Compound & System & Functional & Remark & Uncorrected E$_{vac}$ relative to O$_{2}$ at 0 K [eV] \\
\hline
ferroelectric Pca2_1 Hf$_{0.5}$Zr$_{0.5}$O$_{2}$(111) film sandwiched between Ru(0001) electrodes under short-circuit conditions & 6 cation planes thick, ordered alloy, hcp Ru strained to fit the film, abrupt single-domain model, polarization counted from cubic fluorite, polarized from bottom to top, with one O vacancy just above cation plane 4 from the bottom (by its place in the cubic fluorite), on a site that is threefold in the bulk, one per 45 Å², neutral cell & r2SCAN+rVV10 & not checked against measurements; an energy is sensitive to spin & 6.64 \\